Calculated properties

[DD-PBE0 on HSE06 geometries] monoclinic HfO2, Os_Hf, charge 0, spin 1, about C1 symmetry, nucleus: Os with 6 O at 1.94 to 2.17 Å, part of the defect and with the most spin (remark: transition-metal guests' couplings missed their lab check; the orbital term is left out, and may be large; the isotropic part lacks core polarization): axial ¹⁸⁹Os hyperfine coupling b (A∥ = a + 2b) = -43.4 MHz
[r2SCAN meta-GGA] amorphous multicomponent oxide with In, Ga and Zn cations in a mole ratio of 1:3:2, O atom (bonded to 1 In, 1 Ga and 2 Zn; 2.83 Å from the defect) at an O vacancy (charge 0; the missing O was bonded to 2 Ga and 1 Zn; nearest metals Ga at 1.5 Å, Ga at 1.5 Å, Zn at 2.0 Å, Ga at 2.9 Å and Zn at 3.5 Å) (remark: not checked against measurements; a learned potential made the glass; with the core hole its sign may differ): initial-state O 1s binding-energy shift (relative to its element's mean in the defect-free film) = 0.23 eV, initial-state O 1s binding-energy shift (relative to the same atom without the defect) = 0.10 eV
[HSE06 on r2SCAN+rVV10 geometries] P21/c monoclinic phase of ZrO2 with In dopants at 6.25% of cation sites and charge-neutralizing O vacancies at 1.56% of sites, polar-phase (111) in-plane lattice, ε∥ = +2%, this phase in its lowest-energy epitaxial orientation, single quasirandom Zr30In2O63 supercell (remark: not checked against measurements): highest filled level relative to the polar Pca21 film's (aligned at the anions) = -0.18 eV, lowest empty level relative to the polar Pca21 film's (aligned at the anions) = -0.38 eV
[RPBE on rescaled PBEsol geometries] Pt [Fm-3m], free-standing 1.13 nm thick (111) film, 5 atomic layers, with 7.5 O atoms/nm² adsorbed in an ordered layer on the top face, 300 K, current along [1-21] (remark: not checked against measurements): ballistic conductance per width = 17.0 G₀/nm, ballistic conductance per cross-sectional area = 1.14 ×10¹⁵ S/m², ratio to the bulk's ballistic conductance per area = 0.559, ratio to the bulk's conductivity (at the same constant relaxation time) = 0.352, ratio to the clean film's ballistic conductance (along the same crystal direction) = 0.649
[rev-vdW-DF2] MoF5 on Mo(110) with 10.7 preadsorbed Si atoms per nm², 1.12 nm² surface supercell (remark: a ligand has nearly left the adsorbed molecule): net Bader charge on the adsorbate = -1.55 e, work function change on adsorption = 0.32 eV, highest harmonic wavenumber of the adsorbate = 669 cm-1
[r2SCAN+rVV10] P [No. 64], (001) surface, black-phosphorus-type structure, axes a < c < b, 17.9 Å slab, with a stepped cut in a cell of 3.30 × 10.68 Å (remark: may be a surface state): depth of the highest filled level below the vacuum level = 4.95 eV
[rev-vdW-DF2] α-cristobalite SiO2(101) with 4.9 single silanols per nm², band of the antisymmetric C-H stretch of CH3 bonded to C (4 modes per cell) at the reacting site after the step O-H* + SiMe3(NEt2) → O-SiMe2(NEt2)* + CH4, 1.6 nm² cell (remark: such values missed their lab check in r2SCAN+rVV10; the product may have lower forms): harmonic wavenumber (intensity-weighted mean) = 3015 cm-1
[DFT-LDA] Lu-doped layered hexagonal GaN (33.3% of cation sites, layers held flat), εxx = εyy = 0% referred to the wurtzite phase's (0001) plane, one SQS realization, Ga32Lu16N48 (remark: the same calculation in HSE06 missed its lab check): theoretical band gap (counting any defect levels) = 1.71 eV
[binary-encounter-Bethe (BEB) theory on G0W0 levels//ωB97X-D3(BJ)] gaseous NiCp(allyl), name: (allyl)(cyclopentadienyl)nickel (remark: not checked against measurements): peak total electron-impact ionization cross section = 24.4 Å², electron energy at the peak of the ionization cross section = 80 eV
[DFT (PBEsol)] TiN [Fm-3m], open step along [11-2] on the Ti-ended (111) surface, unreconstructed, one layer high, from the vicinal (243) surface with terraces 8.9 Å wide, lowest-energy edge termination in PBEsol at midway chemical potentials, whose least coordinated atom is Ti with 3 neighbours, with 1 more N atom per period than the crystal and its terraces would have: lowering of the step energy by relaxation (per period) = 606 meV, number of missing neighbours per period (within 2.53 Å, beyond the terraces') = 0.00, step period = 5.16 Å, step height = 2.43 Å
[r2SCAN meta-GGA] Os [No. 194], under [2-1-10] uniaxial tensile stress (remark: this method missed its lab check): ideal tensile strength (first peak of the true stress) = 40.5 GPa, ratio of the ideal strength to the Young's modulus = 0.059
[HSE06 ΔSCF on r2SCAN geometries] a-GaZnO (Ga:Zn = 2:1), quenched structure 3, no defects (remark: such values missed their lab check; a learned potential made the glass): change in the mean binding-energy difference O 1s less Ga 2p (relative to crystalline β-Ga2O3) = -0.11 eV, change in the mean binding-energy difference O 1s less Zn 2p (relative to crystalline ZnO) = -0.08 eV
[a mean-field microkinetic model on optB88-vdW//rev-vdW-DF2 (worse than guessing on published processes)] thermal ALD of CuAl on Al/Cu-terminated η2-CuAl(001) (axes b < c < a) from [Cu(iPr-amd)]2, then Al(CH3)3, then H2, doses: 10 Pa for 2 s then 100 Pa for 10 s then 100 Pa for 10 s, with 5 s purges, iPr-amd: N,N'-diisopropylacetamidinate (remark: this model missed its lab check; growth from the precursor alone may be false; the precursor already loosens a ligand as it lands; the model has no sink for the precursor's carbon, so any that stays limits growth; saturation is unsure, as dense layers rebuild the surface; growth, with solid AlN favoured; the co-reactant alone keeps depositing its own metal): net Al growth per cycle (400 °C) = 3.7 atoms/nm², net Cu growth per cycle (400 °C) = 2.9 atoms/nm²
[HSE06 hybrid DFT] rhombohedral YOF [No. 166], Si_i (remark: this charge state isn't settled): distance from the Si atom to its nearest neighbour, O (charge -4) = 1.76 Å
[r2SCAN ΔSCF on r2SCAN+rVV10 geometries] bare monoclinic ZrO2(-111), surface Zr atom (bonded to 6 O, and to O of the adsorbate; 1.3 Å below the adsorbate-free surface's top heavy atom) beside intact adsorbed AlMe2(OiPr), coverage 0.75 per nm² (remark: its lab check passed, but had no case like this; its calibration, in a metal, may not carry over; less sure for a transition metal in a compound): core-level Zr 3d5/2 binding energy (from the vacuum level of the adsorbate-free surface, calibrated to one measured line) = 186.79 eV
[HSE06 hybrid DFT] cubic CdTe, Pb_Cd, total spin moment of 0 μB in the +2 charge state and 1 μB in the +1 charge state (remark: from an extrapolated curve; such barriers missed their lab check, and real ones can be far lower): classical capture barrier from the configuration-coordinate curves (electron capture at charge +2) = 0.96 eV
[DD-PBE0 on HSE06 geometries] alpha-Al2O3 [No. 167], C_Al–Ga_Al pair, charge 0, spin 1/2, about C1 symmetry, nucleus: Al with 6 O at 1.75 to 2.17 Å, 3.15 Å from the atom with the most spin, mean of 2 alike (remark: this charge is never the stable one): net spin on the atom (in its Voronoi cell) = 0.007 electrons
[RPBE//rev-vdW-DF2] SiH3CH3/Si-terminated CoSi2(111) with an Co precoverage of 5.4 nm⁻², 1.12 nm² surface supercell (remark: the same calculation in rev-vdW-DF2 missed its lab check on clean surfaces; an adsorbed state may be short-lived; it may split as it lands): adsorption energy (negative if bound) = -0.98 eV
[transition-state theory on rev-vdW-DF2//r2SCAN+rVV10] otherwise H-saturated Ge(110), reaction Ga(CH3)2* + H* → GaCH3* + CH4(g) (elimination from an adsorbed fragment; the group's CH3 leaves with the other site's H) at two bonded surface atoms (Ge-Ga(CH3)2 and Ge-H), surface cell area 1.36 nm² (remark: not checked against measurements): log10 of the rate constant of crossing the barrier in s⁻¹ (300 °C) = -1.2, log10 of the rate constant of crossing the barrier in s⁻¹ (400 °C) = 0.9, log10 of the rate constant of crossing the barrier in s⁻¹ (500 °C) = 2.5
[harmonic transition-state theory on rev-vdW-DF2] CHCHCHCHC(ads) → CCHCHCHC(ads) + H(ads) on Al/Cu-terminated θ-CuAl2(101) (remark: this method missed its lab check on barriers; the surface itself rearranges): log10 of the forward rate constant in s⁻¹ (200 °C) = 0.8, log10 of the forward rate constant in s⁻¹ (300 °C) = 2.9, log10 of the forward rate constant in s⁻¹ (400 °C) = 4.5, log10 of the backward rate constant in s⁻¹ (300 °C, per site at unit coverages) = 5.7
[PBEsol on r2SCAN+rVV10 geometries] Ag(111)/w-ZnO(0001)/Ag(111) capacitor in short circuit, 8 cation layers thick, fcc Ag strained to match the film, abrupt interfaces, single domain (remark: the same calculation in r2SCAN+rVV10 missed its lab check; sensitive to the k-mesh; a band edge is near the Fermi level in r2SCAN+rVV10, so carriers may spill into the film; includes any change in the interface's bonding): change in the electron barrier on polarization switching (pointing away from the electrode minus toward it) = 0.28 eV
[TASK on r2SCAN geometries] α-Ga2O3 (R-3c) doped with Ge on 1.56% of the Ga sites (6.5×10²⁰ cm⁻³), periodic dopants in the neutral charge state, lattice vectors of the r2SCAN-relaxed undoped host, spin-orbit effects omitted (remark: not checked against measurements): Fermi level above the conduction band edge (undoped host with as many electrons in rigid bands) = 0.822 eV, density of states at the Fermi level (undoped host with as many electrons in rigid bands) = 1.4e+21 per eV per cm³
[r2SCAN meta-GGA] Pca2₁ ZrO2 with Ba on 3.12% and W on 3.12% of the cation sites, relaxed lattice parameters and positions (zero stress), one Zr30BaWO64 SQS, no configurational averaging (remark: not checked against measurements; uncertain, as one strain is very soft): Hill bulk modulus = 156 GPa, Hill shear modulus = 91 GPa
[LAK on r2SCAN geometries] Cu-doped ZnTe (F-43m, 5.6×10²⁰ cm⁻³, 3.12% of Zn sites substituted), non-SOC calculation, ordered array of charge-neutral dopants, undoped r2SCAN+rVV10 cell parameters (remark: not checked against measurements): number of free holes per dopant = 1